Calculated properties

H adatom layer on the Si-terminated (112) face of tetragonal-phase WSi₂, 1.24 nm² cell by RPBE//rev-vdW-DF2 (remark: not checked against measurements; the surface itself rearranges) => adsorbate formation energy averaged over the layer, 19.3 nm⁻², with the chemical potential set by H₂(g) -0.01 eV
amorphous In₂O₃ (a-In₂O₃), O atom (bonded to 3 In; 2.93 Å from the defect) at an O vacancy holding one H (charge +1; as H on metal; the missing O was bonded to 4 In; nearest metals In at 2.2 Å, In at 2.2 Å, In at 2.4 Å, In at 2.6 Å and In at 3.6 Å) by LAK on r²SCAN geometries (remark: such values missed their lab check; a learned potential made the glass; includes a lasting rearrangement of the glass) => nuclear quadrupole coupling constant C_Q of ¹⁷O 3.92 MHz
amorphous InGaZnO₄ (a-InGaZnO₄), O atom (bonded to 2 In, 1 Ga and 1 Zn; 2.77 Å from the defect) at an O vacancy holding one H (charge -1; as H on metal; the missing O was bonded to 1 In, 1 Ga and 1 Zn; nearest metals In at 1.6 Å, Ga at 1.7 Å, Zn at 2.5 Å, Zn at 2.7 Å and Ga at 3.7 Å) by r2SCAN (remark: not checked against measurements; a learned potential made the glass; metals trap two of the electrons, and in HSE06 such forms are almost never as stable as charge +1; without the cell's charged background, about 0.2 eV higher per unit of positive charge; with the core hole its sign may differ) => O 1s XPS binding energy shift (initial-state approximation) referenced to the mean of all O sites in the defect-free film 0.07 eV, initial-state O 1s core-level shift (CLS) from the same atom's binding energy in the pristine structure -0.31 eV
SiHI₃* → SiI₃* + H* on the Si-terminated CoSi₂(111) surface by optB88-vdW//rev-vdW-DF2 (remark: the same calculation in rev-vdW-DF2 missed its lab check; the saddle is mainly another motion than the bond's breaking) => energy barrier for the surface reaction from the adsorbed initial state 0.39 eV, energy of the activated complex relative to the reactant in the gas phase -0.41 eV
single W adatom on a WS₂ monolayer by r²SCAN+rVV10 in VASP (remark: this method missed its lab check on barriers; the adatom is metastable, as it's lower once it enters or rearranges the surface) => hopping barrier along the easiest diffusion direction 0.355 eV
gas-phase dipolar dissociation e⁻ + CoCl₂(C₂H₄) → CoCl₂⁻ + C₂H₄⁺ + e⁻ by B2GP-PLYP-D3(BJ)//ωB97X-D3(BJ) (remark: not checked against measurements; spin-contaminated) => minimum energy thermochemically required for the reaction at 0 K 8.11 eV
monoclinic gallium oxide, Mg-for-Ga substitution, charge +1, spin 1, on the Ga site with 6 O at a mean 2.00 Å, about C1 symmetry, nucleus: O with 2 Ga at 1.92 to 2.09 Å and 1 Mg at 2.15 Å, with the most spin by HSE06 => ¹⁷O A-tensor eigenvalue of smallest magnitude 38.7 MHz, oxygen-17 hyperfine interaction tensor eigenvalue with the middle absolute value 39.4 MHz, ¹⁷O HFC principal value Aii (greatest in magnitude) -156 MHz, core-polarisation term of the isotropic ¹⁷O HFCC 55.3 MHz
β-Si₃N₄(0001) terminated with 6.0 NH₂ and 6.0 NH groups per nm², reaction N-SiH(NMe2)2* + H → N-Si(NMe2)2* + H2 (hydrogen abstraction by a radical; following N-H* + SiH(NMe2)3 → N-SiH(NMe2)2* + HNMe2; the grafted Si is bonded to one NH of the surface), 1.50 nm² cell by rev-vdW-DF2//r²SCAN+rVV10 (remark: not checked against measurements) => reaction energy with both reactants and products at infinite separation -0.73 eV, energy change from the separated reactants to the separated products, at the energetically preferred site found -0.77 eV, reaction energy excluding product desorption (separated reactants to adsorbed products) -0.78 eV, desorption energy of the volatile product 0.05 eV
gas-phase dissociative electron attachment e⁻ + ZnMe(OtBu) → Zn(OtBu)⁻ + CH3 by PBE0-D3(BJ)//ωB97X-D3(BJ) (remark: not checked against measurements) => minimum energy thermochemically required for the reaction at 0 K 1.51 eV
Ru (0001), bare, methoxo(methyl)bis(methylcyclopentadienyl)hafnium adsorbed on a full inhibitor layer of ethanol (bound by EtOH → C2H5O* + ½ H2; 5.7 per nm²), less one molecule per cell,, 1.57 nm² cell by r²SCAN+rVV10 => d_min(H_molecule–H_inhibitor) 2.14 Å, z(Hf, precursor) − z(top heavy atom, undisturbed layer) 3.0 Å, sum of the Bader net atomic charges over the adsorbed molecule 0.00 e
a-SiO₂ with an OH site density of 4.1 sites/nm², MoO2Cl2 adsorbed on a full inhibitor layer of (dimethylamino)trimethylsilane (bound by SiMe3(NMe2) + H* → SiC3H9* + C2H7N; 2.8 per nm²), 1.45 nm² cell, gas at 10 Pa by transition-state theory on rev-vdW-DF2//r²SCAN+rVV10 (remark: not checked against measurements; one patch of a glass that a learned potential made; the slab has a lower form; with estimated vibrations) => log10 θeq of the intact molecule at 400 °C, neglecting reactions -10.6
monoclinic hafnium oxide [P2₁/c, monoclinic], Y-for-Hf substitution complexed with H at an interstitial site, charge 0, C1 symmetry, local vibrational mode: the 2nd highest of 2, a bend or wag of H across its bond to O by HSE06 at r²SCAN's lattice => harmonic frequency ω 934 cm-1
third transition state in the aqueous cleavage of the Si-O bond of SiF3-OSO2OH (a cluster model of SiO2 in sulfuric acid) by OH⁻, 3 further explicit waters, etchant at 1 mol/L, associative path; at this point: Si-O breaks by ωB97M-V/SMD//B3LYP-D4 => Si-O Wiberg bond order (bond to the leaving group) 0.23, central Si atomic charge (IAO) 2.06 e, IAO charge on the leaving O -0.96 e
cobalt [P6₃/mmc, hexagonal], unsupported nanowire of diameter 0.46 nm with its axis along [21̄1̄0], made, 4 atoms per repeat by PBEsol => mean change in bond length after relaxation, relative to the as-cut structure -3.6 %, greatest width of the nanowire between atomic centres 3.2 Å
aluminum nitride, Fe-for-Al substitution complexed with a missing Al atom, in the lowest form on its migration path by r2SCAN (remark: a rival form or path lies close; the supercell may bias an open shell's anisotropy; not checked against measurements) => lowest principal elastic dipole moment at charge -3 and EF = Ev (positive sign: defect expands the lattice) -10.7 eV, P2 (principal elastic dipole components ordered P1 ≤ P2 ≤ P3, positive = expansive), q = -3, EF = E_VBM 25.5 eV, largest elastic dipole eigenvalue at charge -3, Fermi energy at the valence-band maximum (positive if the lattice expands) 25.6 eV
amorphous 5:1:6 indium-gallium-zinc oxide, O atom (bonded to 2 In, 1 Ga and 1 Zn; 2.89 Å from the defect) at an O vacancy holding two H (charge +2; as one H on metal and a hydroxyl; the missing O was bonded to 1 In, 1 Ga and 1 Zn; nearest metals Zn at 1.7 Å, Ga at 2.0 Å, In at 2.8 Å, Zn at 3.3 Å and Zn at 3.3 Å) by r2SCAN (remark: not checked against measurements; a learned potential made the glass; without the cell's charged background, about 0.2 eV higher per unit of positive charge; with the core hole its sign may differ) => O 1s XPS binding energy shift (initial-state approximation) referenced to the mean of all O sites in the defect-free film 0.22 eV, initial-state O 1s core-level shift (CLS) from the same atom's binding energy in the pristine structure 0.10 eV
OH-terminated a-MoO₃ (4.1 OH/nm²) as a model for molybdenum native oxide, reaction [C4H9S]* + MoCl5 → Cl* + [C4H9S]MoCl4 at a full inhibitor layer of butanethiol (bound by BuSH + OH* → C4H9S* + H2O; 4.1 per nm²), less one molecule per cell,, 1.46 nm² cell by optB88-vdW//r²SCAN+rVV10 (remark: not checked against measurements; a structure isn't fully relaxed; one patch of a glass that a learned potential made; other bonds change too) => energy of the adsorbed products relative to the separated reactants -0.64 eV
amorphous Al2O3 with 7.2 OH per nm², carrying the product of MoCl5 → MoCl4* + Cl* (with one of the surface's O pulled off it and onto the Mo in the product's settled form, so that the unit has no bond to the surface), reaction MoOCl4* + H2 → MoHOCl3* + HCl, 1.11 nm² cell by rev-vdW-DF2//r²SCAN+rVV10 (remark: not checked against measurements; one patch of a glass that a learned potential made; the precursor's own reaction is doubtful; the slab has a lower form) => activation energy from the adsorbed state 0.99 eV, energy of the transition state with respect to the separated reactants 0.93 eV, energy of the adsorbed products relative to the separated reactants 0.81 eV, reaction energy to the fully separated products, referenced to the separated reactants 1.31 eV, ΔE_des (gaseous product) 0.50 eV
gaseous InMe2(OSiMe3)⁻, doublet, anion of: dimethyl(trimethylsiloxo)indium by ωB97X-D3(BJ) => ZPE 5.015 eV
Mo (110), bare, Mo(CO)6 adsorbed on a full inhibitor layer of C6H6 (bound by C6H6 → C6H5* + ½ H2; 2.6 per nm²), 1.54 nm² cell by rev-vdW-DF2//r²SCAN+rVV10 (remark: not checked against measurements; it binds more strongly between the inhibitors) => molecular adsorption energy (negative if bound) -0.44 eV
amorphous 4:2:3 indium-gallium-zinc oxide, In atom (bonded to 5 O at 2.08 to 2.17 Å), defect-free, quenched sample 2 by HSE06 on r²SCAN geometries (remark: such values missed their lab check, which had only other elements; a learned potential made the glass) => ¹¹⁵In quadrupolar coupling constant C_Q 289 MHz
a Si dangling bond (backed by two Ge and one O) near the interface of HfO2/SiO2 on Si0.75Ge0.25(001) strained to Si, 0.4 Å into the Si0.75Ge0.25 from interface 4, the lower (001) face of Si0.75Ge0.25 against SiO2, total charge -1, reaction: Si-H → bare Si + H in a nearby bond by HSE06 (remark: one path at one site in one model; the bonds that change differ from those named; this method missed its lab check) => activation energy of the reverse reaction 0.65 eV
HfN [Fm-3m], randomly placed O atoms on N sites, 12.0 per 100 lattice sites, or 24% of the N sites, atoms at rest, averaged over directions by PBEsol + Kubo-Greenwood (remark: not checked against measurements) => ρ_res 23.1 μΩ·cm, specific residual resistivity of the defects ρ0/c 1.9 μΩ cm per % of sites
clean (010) face of orthorhombic NiSi (Pnma, shortest axis b), C atom (bonded to H and 2 C, and to Si of the surface; one of 3 alike) of intact adsorbed benzene, coverage 0.89 per nm² by PBEsol ΔSCF on r²SCAN+rVV10 geometries (remark: its lab check passed, but had no case like this; the thin slab distorts; the surface is metastable, as it has a lower form) => C 1s core-level binding energy (CLBE, Fermi-level reference, aligned to one measured peak) 284.63 eV
gas-phase reaction CdH2 → Cd + H2 by r²SCAN-D4//ωB97M-V (remark: not checked against measurements) => enthalpy of activation, ΔH‡, at T = 298 K for one step 279.8 kJ mol⁻¹
one potassium atom on an unsupported, defect-free monolayer of 1T-PtS₂, where it lands by r²SCAN+rVV10 (remark: the spin state depends on the k-mesh) => m_Hirshfeld(K) 0.03 μB, total magnetization 1 μB
monoclinic ZrO2 [P21/c], Al on Zr's site by HSE06 => shortest Al–O bond length, q = +1 1.83 Å, Al off-site displacement, q = +1 0.46 Å, shortest Al–O bond length, q = -1 1.87 Å, Al off-site displacement, q = -1 0.25 Å
N site occupied by O in a stack of amorphous HfO₂ between two TaN(001) contacts with an extra 4.8 O per nm², 4.4 Å inside the electrode from interface 1, at a site bonded to 6 Ta, 8.0×10¹³ per cm² by HSE06 (remark: one site in one model; not checked against measurements) => E_f at the electrode's EF (O₂ and N₂ molecule references) -0.98 eV
SiMe3(NEt2) adsorbed on TiN(111), with a full layer of O in the places of the next N, and H on one O in three, coverage 1.08 per nm², intact by r²SCAN+rVV10 (remark: not checked against measurements; an idealized termination) => adsorption energy (negative if bound) -1.21 eV
scission of surface-bound RhH(PF₃)₄ into surface-bound RhH(PF₃)₃ and PF₃ on Rh(111) by harmonic transition-state theory on RPBE//rev-vdW-DF2 (remark: no saddle was found on the path) => base-10 logarithm of the per-site reverse rate constant in s⁻¹ at 300 °C and unit coverages -14.9, log10 of the reactive sticking coefficient at 300 °C -19.4
the reaction CHCHCHCHCHO* + O* → CHCHCCHCHO* + OH* on Cu(111) by RPBE//rev-vdW-DF2 => E_act vs. separately adsorbed reactants 0.80 eV
O in place of one Ni atom 5.2 Å below the ferromagnetic Ni(100) surface, O relaxes off the site by BEEF-vdW on rescaled rev-vdW-DF2 geometries (remark: the same calculation in rev-vdW-DF2 missed its lab check on pure metals) => formation energy of substitutional O from gaseous H₂O, yielding H₂ gas and ferromagnetic bulk Ni 3.03 eV